First-principles data

Within r2SCAN, ZrFeNi$_{4}$ (F$\bar{4}$3m, no. 216) is found to have a unit-cell parameter a of 6.702 Å.

CsCdTlCl$_{6}$(11$\bar{2}$0) surface (P312, no. 149) (film thickness 10.2 Å) was studied in HISS, where its theoretical lowest direct bandgap equals 3.992 eV.

Within HSE06, glaserite-type Cs$_{1.5}$Na$_{0.5}$MoO$_{4}$ is found to have a theoretical max. energy gap near E$_{F}$ of 6.232 eV and a theoretical HOMO-LUMO gap of 6.232 eV.

Within r2SCAN+SOC, a neutral lanthanum vacancy defect in LaAgCuGe$_{2}$ (I$\bar{4}$m2, no. 119) (cell size N$_{atoms}$ = 25) is found to have a near-Fermi-level density of states (DOS, window half-width ≈ 0.4 eV) of 0.328 states/eV per atom.

Zinc at the lithium position in ordered K$_{2.5}$Li$_{0.5}$Sb (R$\bar{3}$m, no. 166) (substitution level 1/4) was studied in PBEsol (remark: doubtful), where its substitution energy equals 0.9 eV.

ordered Lu$_{2}$Sn$_{0.5}$Ge$_{0.5}$Te (I$\bar{4}$, no. 82) was studied in OFR2, where its theoretical E$_{g}$ equals 0.4 eV.

LiAgPbMnCl$_{6}$ (R3, no. 146) was studied in PBEsol, where its m$_{h}$* (harmonic average over directions) equals 0.956 mₑ, its Hill-averaged shear modulus G$_{H}$ equals 10.13 GPa, its modulus of elasticity (Hill average) equals 27.18 GPa, its frequency of the highest optical mode at Γ in the computed cell equals 246.2 cm⁻¹, its highest spin magnetic moment among all atomic sites equals 4.414 Bohr magnetons and its energy of mixing ΔE$_{mix}$ (reference states: Ag$_{2}$PbMnCl$_{6}$ and Li$_{2}$PbMnCl$_{6}$, both in space group R$\bar{3}$) equals 1.561 meV per atom.

Within r2SCAN-L, bismuth at the tin position in ZrRhSn (P$\bar{6}$2c, no. 190) (substitution level 1/12) (remark: doubtful: it includes the strain energy of another functional's geometry) is found to have a substitution energy of 0.9 eV.